DFT results

Crystal & Space group & Functional & Result \\
\hline
hexagonal Tm$_{2}$OsTe & P6$_{3}$/mmc, hexagonal & DFT (PBEsol) & theoretical density 11.06 g/cm³; energy above the lowest-energy combination of other phases 271 meV per atom; electronic DOS g(E$_{F}$) 0.63 per eV per atom \\
tetragonal CrGa$_{4}$Ge & I4/m, tetragonal & r2SCAN meta-GGA & theoretical density 6.26 g/cm³; energy above the lowest-energy combination of other phases 171 meV per atom; cohesive energy (E$_{coh}$) 3.04 eV/atom; electronic DOS g(E$_{F}$) 0.35 per eV per atom \\
cubic TiFeIr$_{2}$ & Fm$\bar{3}$m, cubic & r2SCAN meta-GGA & theoretical density 14.35 g/cm³; cohesive energy (E$_{coh}$) 6.45 eV/atom; electronic DOS g(E$_{F}$) 1.097 per eV per atom \\
triclinic LaNbSe$_{4}$ & P$\bar{1}$, triclinic & r²SCAN+rVV10 & theoretical density 5.81 g/cm³; energy above the lowest-energy combination of other phases 139 meV per atom; cohesive energy (E$_{coh}$) 5.02 eV/atom \\
hexagonal Li$_{6}$LaAs$_{3}$ & P6$_{3}$mc, hexagonal & r2SCAN meta-GGA & theoretical density 3.64 g/cm³; energy above the lowest-energy combination of other phases 24 meV per atom; cohesive energy (E$_{coh}$) 3.21 eV/atom \\
monoclinic PdGa$_{2}$O$_{3}$ & P2/m, monoclinic & r2SCAN meta-GGA & theoretical density 7.14 g/cm³; energy above the lowest-energy combination of other phases 75 meV per atom; cohesive energy (E$_{coh}$) 4.71 eV/atom; electronic DOS g(E$_{F}$) 0.20 per eV per atom \\
AgCrF7 & P21/c & r²SCAN+U+rVV10 & theoretical density 4.02 g/cm³; energy above the lowest-energy combination of other phases 20 meV per atom \\
Ti2Ni3Bi3 & C2/m & r²SCAN+rVV10 & theoretical density 9.66 g/cm³; energy above the lowest-energy combination of other phases 60 meV per atom; cohesive energy (E$_{coh}$) 4.28 eV/atom; electronic DOS g(E$_{F}$) 0.55 per eV per atom \\
monoclinic CuCrTiO$_{4}$ & P2$_{1}$/m, monoclinic & r²SCAN+U & theoretical density 5.14 g/cm³; energy above the lowest-energy combination of other phases 49 meV per atom \\
triclinic GeTeS$_{4}$ & P1, triclinic & r²SCAN+rVV10 & theoretical density 3.33 g/cm³; energy above the lowest-energy combination of other phases 27 meV per atom; cohesive energy (E$_{coh}$) 3.32 eV/atom \\
rhombohedral TiMo$_{6}$Co & R$\bar{3}$m, rhombohedral & r2SCAN meta-GGA & theoretical density 9.38 g/cm³; energy above the lowest-energy combination of other phases 72 meV per atom; cohesive energy (E$_{coh}$) 5.43 eV/atom; electronic DOS g(E$_{F}$) 0.46 per eV per atom \\
CoNi2Ge2 & Pmn21 & r2SCAN meta-GGA & theoretical density 8.52 g/cm³; energy above the lowest-energy combination of other phases 17 meV per atom; cohesive energy (E$_{coh}$) 4.55 eV/atom; electronic DOS g(E$_{F}$) 0.50 per eV per atom \\
monoclinic BaCoGaN$_{2}$ & C2/c, monoclinic & r2SCAN meta-GGA & theoretical density 6.13 g/cm³; energy above the lowest-energy combination of other phases 178 meV per atom; cohesive energy (E$_{coh}$) 4.25 eV/atom \\
orthorhombic GdIrO$_{3}$ & Pnma, orthorhombic & r2SCAN meta-GGA & theoretical density 11.28 g/cm³; energy above the lowest-energy combination of other phases 99 meV per atom; cohesive energy (E$_{coh}$) 6.15 eV/atom \\
chalcopyrite ZnGeSb$_{2}$ & - & r²SCAN+rVV10 & theoretical density 5.64 g/cm³; energy above the lowest-energy combination of other phases 14 meV per atom; cohesive energy (E$_{coh}$) 2.85 eV/atom \\
Ni2MoO5 & I41/amd & r²SCAN+U & theoretical density 4.78 g/cm³; energy above the lowest-energy combination of other phases 137 meV per atom \\